Simulation summary

CoSi2 (space group I4/mcm)
functional: optB88-vdW
lowest optical phonon frequency at Γ (imaginary shown as negative): 174.2 1/cm

hexagonal V4SnN2Se (space group P-6m2, No. 187)
functional: LDA+U
density of states within about 0.2 eV of the Fermi energy: 0.471 states/eV per atom
DOS spin polarization near EF: 20.21 %
maximum site-projected spin moment: 0.708 μB

cubic YNbAl4 (space group F-43m, No. 216)
functional: rSCAN
cell volume per atom: 17.8 Å3/atom

rhombohedral Si5C2Ge2Sn (space group R3m, No. 160)
functional: r2SCAN+SOC
cell volume per atom: 17.5 Å3/atom